At the harmonic transition-state theory on r2SCAN+rVV10//rev-vdW-DF2 level, the surface step Ta(CH3)3Cl2* + Si* → Ta(CH3)3Cl* + SiCl* on the Si-terminated TaSi2(10-12) surface carrying 11.8 preadsorbed Si per nm² (slab cell with a surface area of 1.53 nm²) (remark: the same calculation in rev-vdW-DF2 missed its lab check on clean surfaces' barriers; the surface itself rearranges; the saddle has no imaginary mode on a rigid slab; the barrier may be too low, as DFT didn't follow the whole path; DFT didn't follow the whole path; may be too fast, as any rise to the separated fragments isn't counted) shows a log10 of the forward rate constant in s⁻¹ (200 °C, per site at unit coverages) of -0.2, a log10 of the forward rate constant in s⁻¹ (300 °C, per site at unit coverages) of 1.9 and a log10 of the forward rate constant in s⁻¹ (400 °C, per site at unit coverages) of 3.4.

According to harmonic transition-state theory on RPBE//rev-vdW-DF2, reaction of adsorbed Ir(acac) with adsorbed O to give adsorbed Ir(CH3C(O)CHC(CH2)O) and adsorbed OH on Ir(100) (acac: acetylacetonate) has a log10 of the forward rate constant in s⁻¹ (200 °C, per site at unit coverages) of 3.8, a log10 of the forward rate constant in s⁻¹ (300 °C, per site at unit coverages) of 5.3, a log10 of the forward rate constant in s⁻¹ (400 °C, per site at unit coverages) of 6.4 and a log10 of the backward rate constant in s⁻¹ (300 °C, per site at unit coverages) of 1.4.

At the harmonic transition-state theory on rev-vdW-DF2 level, the reaction AlH2(iPr-amd)* → AlH2* + iPr-amd* on Al/Cu-terminated θ-CuAl2(101) (iPr-amd: N,N'-diisopropylacetamidinate) (remark: this method missed its lab check on barriers) shows a log10 of the forward rate constant in s⁻¹ (200 °C) of 1.5, a log10 of the forward rate constant in s⁻¹ (300 °C) of 3.4, a log10 of the forward rate constant in s⁻¹ (400 °C) of 4.7, a log10 of the backward rate constant in s⁻¹ (300 °C, per site at unit coverages) of 4.1 and a log10 of the reaction probability per collision from the gas (300 °C) of -4.1.

At the harmonic transition-state theory on r2SCAN+rVV10//rev-vdW-DF2 level, the reaction Me-amd* → CH3NC(CH3)NCH2* + H* on Al/Cu-terminated η2-CuAl(001) (axes b < c < a) (Me-amd: N,N'-dimethylacetamidinate) (remark: the same calculation in rev-vdW-DF2 missed its lab check on barriers) shows a log10 of the forward rate constant in s⁻¹ (200 °C) of -4.4, a log10 of the forward rate constant in s⁻¹ (300 °C) of -1.4, a log10 of the forward rate constant in s⁻¹ (400 °C) of 0.7 and a log10 of the backward rate constant in s⁻¹ (300 °C, per site at unit coverages) of 0.8.

At the harmonic transition-state theory on optB88-vdW//rev-vdW-DF2 level, the reaction Co(Me-amd)2* → Co(Me-amd)* + Me-amd* on Co/Si-terminated CoSi(100) precovered with 2.6 N(CH3)2 per nm² (1.56 nm² cell, Me-amd: N,N'-dimethylacetamidinate) (remark: the same calculation in rev-vdW-DF2 missed its lab check on clean surfaces' barriers; a lower path may have been missed; DFT didn't follow the whole path; may be too fast, as any rise to the separated fragments isn't counted) shows a log10 of the forward rate constant in s⁻¹ (200 °C) of 11.5, a log10 of the forward rate constant in s⁻¹ (300 °C) of 12.0, a log10 of the forward rate constant in s⁻¹ (400 °C) of 12.3 and a log10 of the reaction probability per collision from the gas (300 °C, if the layer doesn't block it) of 0.0.

At the harmonic transition-state theory on optB88-vdW//rev-vdW-DF2 level, the reaction Ru(Me-amd)2(CO)2* → Ru(CH3NC(CH3)NCH2)(Me-amd)(CO)2* + H* on Ru(0001) precovered with 5.7 NH per nm² (1.59 nm² cell, Me-amd: N,N'-dimethylacetamidinate) (remark: the same calculation in rev-vdW-DF2 missed its lab check on clean surfaces' barriers; may be too fast, as any rise to the separated fragments isn't counted) shows a log10 of the forward rate constant in s⁻¹ (200 °C) of 8.6, a log10 of the forward rate constant in s⁻¹ (300 °C) of 9.4, a log10 of the forward rate constant in s⁻¹ (400 °C) of 10.0 and a log10 of the reaction probability per collision from the gas (300 °C, if the layer doesn't block it) of 0.0.

According to harmonic transition-state theory on RPBE//rev-vdW-DF2, the elementary step RhH(PF3)4* → Rh(PF3)4* + H* on CO-covered Rh(111) with 5.7 preadsorbed CO per nm² (slab cell with a surface area of 1.57 nm²) (remark: may be too fast, as any rise to the separated fragments isn't counted; the reactant is unbound in this method, so this means little) has a log10 of the forward rate constant in s⁻¹ (200 °C) of 10.1, a log10 of the forward rate constant in s⁻¹ (300 °C) of 10.6 and a log10 of the forward rate constant in s⁻¹ (400 °C) of 10.9.

According to harmonic transition-state theory on optB88-vdW//rev-vdW-DF2, Si3H8* + I* → SiH3SiH2SiH2* + HI* on Si-terminated NbSi2(10-12) with an I precoverage of 5.2 per nm² (slab cell with a surface area of 1.53 nm²) (remark: the same calculation in rev-vdW-DF2 missed its lab check on clean surfaces' barriers; an adsorbed state may be short-lived; the barrier may be too high, as the path starts above the reactants' lowest state; the surface itself rearranges) has a log10 of the forward rate constant in s⁻¹ (200 °C, per site at unit coverages) of -8.6, a log10 of the forward rate constant in s⁻¹ (300 °C, per site at unit coverages) of -5.0 and a log10 of the forward rate constant in s⁻¹ (400 °C, per site at unit coverages) of -2.5.